First-principles data

CdAl$_{2}$SnO$_{6}$ (space group P$\bar{3}$m1, trigonal), biaxially strained by +1.5% in the (0001) plane; LDA (VWN); computed band-gap energy 0.00 eV